r2SCAN+rVV10+SOC predicts that a substitutional Fe impurity at the Pt site in sudovikovite (platinum diselenide) (site fraction 1/9) has a density of states N(E) averaged over approximately EF ± 0.4 eV of 0.210 states/eV per atom, a total spin moment per cell of 0.964 μB, a largest atomic spin magnetic moment of 1.239 μB and a magnitude of the largest atomic orbital magnetic moment of 0.032 μB. GGA-PBEsol gives the neutral Ca vacancy in tetragonal Ca2Zn2In (P4/mbm, #127) (pure-element reservoirs, 30-atom supercell) a defect formation enthalpy ΔHf of 2.03 eV. HSE12s predicts that tetragonal Ti2PdSi2 (P4/mbm, #127) has a density of states N(E) averaged over approximately EF ± 0.4 eV of 0.380 states/eV per atom. r2SCAN+rVV10 predicts that the neutral O vacancy (2-fold site) in rhombohedral K2SrCr2O8 (R-3m, #166) (pure-element reservoirs, 52-atom supercell) (remark: doubtful: the cell's symmetry or starting geometry may have kept it from a lower structure) has a defect formation enthalpy ΔHf of 4.24 eV. r2SCAN meta-GGA predicts that the orthorhombic InGa4PAs4 (010) surface (Imm2, #44) (8.1 Å thick film) has a surface energy per unit area of 0.69 J/m². LAK predicts that orthorhombic Rb4ZrTiSb4 (I222, #23) has a theoretical energy gap of 0.44 eV. r2SCAN meta-GGA gives the tetragonal Y2ScZn (110) surface (P4mm, #99) (9.7 Å thick film) a surface energy per unit area of 1.07 J/m². DFT-LDA predicts that the rhombohedral Ba2AuCu (11-20) surface (R3m, #160) (4.5 Å thick film) has a workfunction of 2.24 eV. TM gives a two-dimensional crystal of monoclinic NbSn2S4Se2 (C2/m, #12) (layer number N = 1) (remark: doubtful: it includes the strain energy of another functional's geometry) an enthalpy of formation of -0.60 eV per atom. r2SCAN meta-GGA predicts that the ilmenite-type zinc metastannate (11-20) surface (5.3 Å thick film) has an ionization potential of 7.10 eV. MACE-MPA-0+D3(BJ) (machine-learned potential) predicts that the trigonal BaIrAlO6 (11-20) surface (P312, #149) (7.6 Å thick film) has a surface energy per unit area of 0.90 J/m². r2SCAN meta-GGA gives the neutral S vacancy in cubic AgS2 (Pa-3, #205) (supercell size: 24 atoms) a mean outward NN displacement Δr around the defect of 0.007 Å and a maximum change in position of a host atom of 0.158 Å.